{"compound": "monoclinic Ti2TaW6", "space_group": "C2/m", "method": "WC", "remark": "doubtful: it includes the strain energy of another functional's geometry", "E_f [eV atom⁻¹]": -0.08}
{"compound": "tetragonal Mg2TiNbIr2Zn2", "space_group": "P-4m2", "method": "SevenNet-0 (machine-learned potential)", "mean atomic volume [Å3/atom]": 15.9}
{"compound": "orthorhombic MoCo5Pt6", "space_group": "Immm", "method": "r2SCAN", "remark": "doubtful: it includes the strain energy of another functional's geometry", "E_f [eV atom⁻¹]": -0.16}
{"compound": "cubic antiperovskite Ca3GeO", "space_group": "Pm-3m", "system": "at 3 GPa", "method": "r²SCAN-L", "median photon energy of the optical transitions [eV]": 2.197}
{"compound": "orthorhombic Ba2PtCu", "space_group": "Amm2", "method": "r2SCAN", "remark": "doubtful: two programs disagree under PBEsol", "b [Å]": 4.540, "unit-cell edge length c [Å]": 11.87}
{"compound": "orthorhombic NbPd2", "space_group": "Immm", "system": "+1.2% (001) biaxial strain", "method": "r2SCAN", "longest Nb–neighbour distance in the first coordination sphere [Å]": 2.865, "lattice strain Δd/d0 of the (001) planes [%]": -0.920}
{"compound": "orthorhombic CaAgSb", "space_group": "Pnma", "method": "HSE06", "energy at which optical absorption first reaches 10 per micrometre [eV]": 1.857, "reflectance R at λ = 589 nm [%]": 40.46, "refractive index n (λ = 589 nm)": 4.348, "extinction coefficient k at 589 nm": 0.779, "refractive index n (λ = 193 nm)": 1.168, "extinction coefficient k at 193 nm": 1.754}
{"compound": "monoclinic VPtGe", "space_group": "P21/m", "method": "LDA", "mean atomic volume [Å3/atom]": 14.0}
{"compound": "orthorhombic Pd2Sn", "space_group": "Cmc21", "method": "HSE06", "E_f [eV atom⁻¹]": -0.68}
{"compound": "Ga2ScB3N6", "space_group": "P-62m", "method": "HSE06+D3", "mean atomic volume [Å3/atom]": 14.0}
{"compound": "orthorhombic BiTaO4", "space_group": "Cmcm", "method": "r2SCAN", "median photon energy of the optical transitions [eV]": 7.646}
{"compound": "hexagonal Sr3MnN3", "space_group": "P63/m", "system": "+1% (0001) biaxial strain", "method": "PBEsol", "remark": "doubtful", "spin polarization P close to the Fermi level [%]": 54.73}